First-principles data

| Compound | Symmetry | Case | experiment | Theory | Remark | ΔHf [eV atom⁻¹] |
|---|---|---|---|---|---|---|
| hexagonal NbBiC2 | P6_3mc | - | - | PBE+D3(BJ) | - | 0.77 |
| Lu2CoIn3 | P63/mmc | spins ferromagnetic | - | DFT (PBEsol) | - | -0.28 |
| monoclinic NiPt7Ge2Si6 | Pm | - | - | r²SCAN+rVV10 | doubtful: it includes the strain energy of another functional's geometry | -0.61 |
| In6PAs3Sb2 | P3m1 | - | - | MACE-MPA-0 (machine-learned potential) | - | -0.02 |
| TiVO4 | P21/c | - | - | DFT (PBEsol) | doubtful: it includes the strain energy of another functional's geometry | -2.77 |
| tetragonal Cd4SSeTe2 | P-42m | - | - | DFT (PBEsol) | - | -0.46 |
| tetragonal AlInScN3 | I4mm | - | - | DFT (PBEsol) | - | -0.97 |
| monoclinic Sn5Ge3O8 | Cm | - | - | rev-vdW-DF2 | doubtful: the cell's symmetry or starting geometry may have kept it from a lower structure | -1.26 |
| SnNiTe2 | R-3m | - | - | PET-OMat-S (machine-learned potential) | - | -0.13 |
| tetragonal In8CoLa2 | P4/mmm | - | - | AM05 | doubtful: it includes the strain energy of another functional's geometry | -0.39 |
| tetragonal AgNiV2Sc2 | P4/mmm | - | - | DFT (PBEsol) | - | 0.00 |
| MgO2 | R-3m | - | MgO2 (Pa-3): formation enthalpy = -148.9 kcal/mol (298 K) | revTPSS | doubtful: it includes the strain energy of another functional's geometry | -1.67 |
| hexagonal AlBaGe | P-6m2 | - | - | vdW-DF2 | - | -0.61 |
| PbZn4S5 | R3m | - | - | SevenNet-0 (machine-learned potential) | - | -0.70 |
| orthorhombic Mg4H7F | Amm2 | - | - | DFT (LDA) | doubtful: it includes the strain energy of another functional's geometry | -0.73 |
| monoclinic LaMg4NaAs4 | P2/m | - | - | BLYP+D3 | - | -1.11 |
| InAu3O2 | Pmma | - | - | TPSS | doubtful: it includes the strain energy of another functional's geometry | -0.01 |
| rhombohedral Bi2ZrSr | R-3m | - | - | DFT (PBE) | - | -0.57 |
| orthorhombic IrTiSi2 | Pmc2_1 | - | - | DFT (PBEsol) | - | -0.59 |
| monoclinic CoPdGeSi | Pm | - | - | SevenNet-0 (machine-learned potential) | - | -0.50 |
| tetragonal ZnAuH2 | P4/mmm | - | - | SCAN | - | 0.53 |
| trigonal ZnSnN2 (zinc tin nitride) | P3m1 | - | - | DFT (r2SCAN) | doubtful: it includes the strain energy of another functional's geometry | 0.04 |
| monoclinic ZrHfS2Se2 | C2 | - | - | DFT (PBEsol) | - | -1.07 |
| trigonal Al2ScBSb4 | P3m1 | - | - | PET-MAD-S 1.6 (machine-learned potential) | - | -0.01 |
| orthorhombic Pt3Ti3Ge2Si | C222_1 | - | - | PET-MAD-S 1.6+D3(BJ) (machine-learned potential) | - | -0.99 |
| YAlO3 | C2/m | - | YAlO3 (perovskite, Pnma): formation enthalpy = -1813.4 kJ/mol, or -3.7589 eV/atom (298 K) | MACE-MPA-0 (machine-learned potential) | - | -3.27 |
| orthorhombic GaInSr | Pnma | - | - | DFT (PBEsol) | - | -0.50 |
| monoclinic TaNa2O3 | C2/m | - | - | DFT (r2SCAN) | - | -2.42 |
| trigonal Cd8S7Se | P3m1 | - | - | MACE-MPA-0 (machine-learned potential) | - | -0.64 |
| hexagonal SnNbS4 | P-6m2 | - | - | DFT (LDA) | - | -0.72 |
| BaSr2Sn3O9 | P4/mmm | - | - | DFT (r2SCAN) | - | -2.49 |
| trigonal CuPt2Co5 | P3m1 | - | - | DFT (LDA) | - | 0.08 |